Simulation summary

W4MoGe5Si5 (P1), Bi substituting for Ge (next to 2 Ge, 3 Si and 5 W), 1 in 10 | r2SCAN | lattice parameter along the a axis: 4.660 Å | b-axis length: 6.592 Å | unit-cell parameter c: 8.076 Å | average nearest-neighbor distance at the 10-coordinate dopant site: 2.786 Å | change in average atomic volume: 2.775 %
tetragonal EuGa4 (I4/mmm), (100) slab, 4.3 Å thick | r2SCAN | density of states within about 0.2 eV of the Fermi energy: 0.895 states/eV per atom | spin polarization near EF: 51.19 % | largest atomic spin magnetic moment: 6.978 μ_B
tetragonal Ca2Ni3P4 (P-4m2), Ni_P^0 center (5-fold site), supercell size: 36 atoms | r2SCAN | average outward relaxation of the first-neighbor shell around the defect: 0.066 Å | displacement d_max of the most displaced host atom: 0.090 Å
orthorhombic Cs2MnSnTe4 (Fddd), (001) slab, 6.3 Å thick | HISS | magnetic moment: 0.62 μ_B/atom
trigonal LaAu2ZnGa2 (P-3m1), (11-20) slab, 6.6 Å thick | r2SCAN | density of states within about 0.2 eV of the Fermi energy: 0.663 states/eV per atom
orthorhombic YZn2Ge2 (Cmcm), (110) slab, 7.8 Å thick | r2SCAN | surface formation energy: 1.14 J/m2
orthorhombic Mn5FeCo6 (Cmmm), (010) slab, 11.9 Å thick | r2SCAN | density of states within about 0.2 eV of the Fermi energy: 0.709 states/eV per atom | spin polarization near EF: 38.55 % | largest atomic spin magnetic moment: 3.661 μ_B
Ba2MgF6, slab model of the (100) surface, ≈8-Å-thick layer, indices in the ordered crystal's lattice basis | N12 | calculated direct gap Eg,dir: 5.835 eV